DFT (r2SCAN) predicts that Ca₅MgTe₅S (Cm, no. 8) (+1.5% biaxial strain parallel to (100)) has a m_h* (harmonic average over directions) of 0.417 mₑ, an energy difference ΔE with respect to the unstrained lattice of 3.147 meV per atom and a mean in-plane stress (negative in compression) of 1.134 GPa.
LAK predicts that CsKInBi (R3m, no. 160) (at a pressure of 0.5 GPa) has a m_h* (harmonic average over directions) of 0.573 mₑ.
r2SCAN+D3(BJ) predicts that SbNSe (P21/c) has a m_h* (harmonic average over directions) of 0.294 mₑ.
DFT (PBEsol) gives Pb₆MoW₃O₁₈ (R3, no. 146) a m_h* (harmonic average over directions) of 1.606 mₑ.
DFT (r2SCAN) gives Al₄GaSb₅ (I4̄, no. 82) a m_h* (harmonic average over directions) of 0.175 mₑ, a shear modulus (VRH average) of 32.78 GPa, a modulus of elasticity (Hill average) of 82.15 GPa, an elastic stiffness coefficient c11 of 92.96 GPa and an elastic stiffness coefficient c12 of 33.62 GPa.
DFT (LDA) gives CO2 (P42/mnm) (at 1 GPa) (remark: doubtful) a m_h* (harmonic average over directions) of 2.423 mₑ.
DFT (LDA) gives Ge₂H₁₂B₂N₂ (P2₁/c, no. 14) (remark: doubtful) a m_h* (harmonic average over directions) of 2.507 mₑ.
DFT (r2SCAN) gives Ca₂HgO₂I₂ (C2/m, no. 12) (lattice parameters set to Ca₂HgO₂Br₂ values) a m_h* (harmonic average over directions) of 0.520 mₑ.
DFT (r2SCAN) gives BaZrPbO₅ (C2/c, no. 15) (-1% biaxial strain parallel to (100)) a m_h* (harmonic average over directions) of 0.746 mₑ, an energy difference ΔE with respect to the unstrained lattice of 2.454 meV per atom and a mean in-plane stress (negative in compression) of -2.072 GPa.
DFT (r2SCAN) predicts that Al₂Se₃ (Pna2₁, no. 33) (uniaxial [100] strain of -1.6%) has a m_h* (harmonic average over directions) of 0.409 mₑ, an energy difference ΔE with respect to the unstrained lattice of 1.682 meV per atom and a longitudinal stress in uniaxial tension (+) or compression (−) of -1.412 GPa.
r2SCAN+D3(BJ) gives Cd₃SbBr₃ (Pm, no. 6) a m_h* (harmonic average over directions) of 0.252 mₑ.
DFT (r2SCAN) predicts that Cd₅Be₃S₇Te (Cm, no. 8) (uniaxial [010] strain of -1%) has a m_h* (harmonic average over directions) of 0.566 mₑ, an energy difference ΔE with respect to the unstrained lattice of 0.531 meV per atom and a longitudinal stress in uniaxial tension (+) or compression (−) of -0.695 GPa.
vdW-DF-cx predicts that SAsF₃ (Pnma, no. 62) has a m_h* (harmonic average over directions) of 2.994 mₑ.
TASK predicts that NaZnAs (P63/mmc) has a m_h* (harmonic average over directions) of 0.192 mₑ.
DFT (LDA) gives ScTeCl (Pmmn, no. 59) (remark: doubtful) a m_h* (harmonic average over directions) of 0.301 mₑ.
TASK gives C32H22O2 (P21/c) a m_h* (harmonic average over directions) of 1.059 mₑ.
DFT (PBEsol) predicts that SrLa2HfO6 (R-3) has a m_h* (harmonic average over directions) of 1.678 mₑ, a shear modulus (VRH average) of 52.67 GPa, a modulus of elasticity (Hill average) of 134.3 GPa, an elastic stiffness coefficient c11 of 217.1 GPa and an elastic stiffness coefficient c12 of 98.77 GPa.
DFT (r2SCAN) predicts that Na₃CrI₆ (P3̄1c, no. 163) has a m_h* (harmonic average over directions) of 0.846 mₑ and a maximum atom-resolved spin moment of 3.119 Bohr magnetons.
DFT (PBEsol) predicts that TiSi₃O₈ (P2/m, no. 10) has a m_h* (harmonic average over directions) of 1.562 mₑ.
DFT (LDA) gives LiScZr2O6 (R3) (remark: doubtful) a m_h* (harmonic average over directions) of 2.921 mₑ.
DFT (r2SCAN) predicts that KLiCd₃O₄ (Cm, no. 8) has a m_h* (harmonic average over directions) of 0.938 mₑ.
DFT (r2SCAN) predicts that Zn₂LuSbO₆ (C2/m, no. 12) (remark: doubtful) has a m_h* (harmonic average over directions) of 1.354 mₑ.
PBEsol+D3(BJ) predicts that Ag₃SO₄F (P4̄3m, no. 215) has a m_h* (harmonic average over directions) of 1.336 mₑ.
vdW-DF-cx predicts that C₂H₃As (Cmc2₁, no. 36) has a m_h* (harmonic average over directions) of 1.619 mₑ.